Computed values

SnGe₃SSe₃ (#160) | CAM-B3LYP | calculated lowest direct bandgap 2.248 eV
AgTaWMo (#47) | r²SCAN | density ρ 14.31 g cm⁻³ | nearest-neighbor distance averaged over all atoms 2.764 Å | length of lattice vector a 3.429 Å | lattice parameter b 4.336 Å | c-axis length 4.438 Å | average nearest-neighbor distance at the 8-coordinate Ag site 2.784 Å
PbB₂SeS₃ (#5) | WC | average volume per atom 19.4 A^3/atom
Hf₂SnPbO₈ (#5) | r²SCAN | ΔH_f -2.54 eV atom⁻¹
Zr₃PtSe₈ (#164), pressurized to 1.5 GPa | HSE06+D3(BJ) | average volume per atom 22.0 A^3/atom
BaZnAl₃ (#107) | PBEsol | softest optical mode frequency at q = 0 (negative if unstable) 103.4 cm^-1
K3RbCu2Sb2 (Pm) | r²SCAN | softest optical mode frequency at q = 0 (negative if unstable) 22.70 cm^-1
Nb2RuAl3 (P63/mmc) | r²SCAN | length of lattice vector a 5.176 Å | c-axis length 7.993 Å | density ρ 6.588 g cm⁻³ | nearest-neighbor distance averaged over all atoms 2.623 Å